[r²SCAN] monoclinic HfO2 (space group P21/c), O-site N (N_O), charge +4, at a 3-fold site of O, C1 symmetry, local vibrational mode: the highest of 2 (remark: its lab check passed, but had no case like this): vibrational frequency in the harmonic approximation = 1110 cm⁻¹, localised-mode wavenumber in the harmonic approximation for ¹⁵N rather than ¹⁴N on the defect's N site = 1088 cm⁻¹
[CCSD(T)//ωB97X-D3(BJ)] the gas-phase dissociative electron attachment e⁻ + Rh(NO) → Rh⁻ + NO (remark: not checked against measurements; some of this molecule's thresholds have a large triples correction; an atom's spin-orbit lowering may be too small): reaction threshold energy from thermochemistry at 0 K = 1.65 eV
[PBEsol on rescaled r²SCAN geometries] cubic Cu (space group Fm-3m), interstitial H paired with Mo substituting for Cu, 108-site supercell, 1.87 Å apart, sharing 4 host neighbours, H beside 5 Cu (remark: not checked against measurements): binding energy of the complex (positive if association is favoured) = 0.198 eV
[ωB97M-V//ωB97X-D3(BJ)] gas-phase ion-pair formation e⁻ + GeCl(OEt) → Ge(OEt)⁺ + Cl⁻ + e⁻ (remark: not checked against measurements): reaction threshold energy from thermochemistry at 0 K = 7.05 eV
[r²SCAN with semicore states] amorphous In-Zn oxide (In:Zn = 2:1), O atom (bonded to 2 In and 2 Zn at 2.05 to 2.26 Å), defect-free, quenched sample 2 (remark: such values missed their lab check; a learned potential made the glass): ¹⁷O C_Q = -2.81 MHz
[HSE06] 4H-SiC, Si-site Re (Re_Si), on the hexagonal site of Si, net spin 1 μB at charge 0 and 0 μB at charge -1 (remark: such barriers missed their lab check, and real ones can be far lower): classical barrier to electron trapping by the defect in charge state 0, from configuration-coordinate curves = 0.09 eV, Marcus barrier for electron capture in charge state 0 = 0.08 eV
[r²SCAN-D4/SMD//B3LYP-D4] hydrolytic Si–N scission mediated by aqueous H3PO4 in a Si(NH2)F2-N(SiH3)2 cluster representing silicon nitride, 3 further explicit waters, etchant at 1 mol/L, an alternative to the lowest path found, associative path (remark: this method missed its lab check; ωB97M-V's Si-N barriers are far below those from measured etch rates): Gibbs free energy barrier at 25 °C (largest rise from the reactants or any preceding minimum) = 52.7 kJ mol⁻¹
[r²SCAN+rVV10//rev-vdW-DF2] reaction Ru(acac)2(CO)2* → Ru(acac)2(CO)* + CO* on Ru(0001) precovered with 12.6 Si per nm², 1.59 nm² cell, acac: acetylacetonate (remark: the same calculation in rev-vdW-DF2 missed its lab check on clean surfaces' barriers; the layer has a lower arrangement that the search missed; the search may have missed a lower arrangement of the layer; DFT didn't follow the whole path; it binds differently on the clean surface): change in transition-state energy from the clean surface, with both energies relative to the gas = 3.17 eV
[B2GP-PLYP-D3(BJ)//ωB97X-D3(BJ)] dissociation of ZrCl(OH) into Zr(OH) and Cl in the gas phase (remark: not checked against measurements; a ground state's spin is unsure; spin-contaminated): BDE at 0 K = 5.24 eV
[RPBE//r²SCAN+rVV10] SiO2(101) surface (α-cristobalite) bearing 4.9 OH/nm² as single silanols, reaction O-AlMe2* → O-Al(CH2)* + CH4 (hydrogen transfer between ligands; following O-H* + AlMe3 → O-AlMe2* + CH4; the grafted Al is bonded to one O and one OH of the surface), 1.63 nm² cell (remark: not checked against measurements; other bonds change too): net reaction energy to the desorbed, separated products = -1.09 eV, reaction energy to the adsorbed products, before desorption = -0.97 eV, energy needed to release the adsorbed product into the gas phase = -0.12 eV
[RPBE on rescaled rev-vdW-DF2 geometries] Nb in place of one Ni atom 4.0 Å below the Ni/Si-terminated NiSi(111) surface, axes b < a < c (remark: the same calculation in rev-vdW-DF2 missed its lab check on pure metals): substitution energy of Nb for Ni relative to solid Nb and ferromagnetic bulk Ni = 1.51 eV
[HSE06] zinc-blende SiGe (space group F-43m), N on Si's site, an ordered alloy, in its lowest form at each charge (remark: the same atoms are lower as another defect; not checked against measurements): acceptor level (−/0) above Ev = 0.81 eV, dε(0/-1)/dP, referenced to the VBM = 20 meV/GPa, pressure derivative of the (0/-1) level depth below the conduction-band minimum = -38 meV/GPa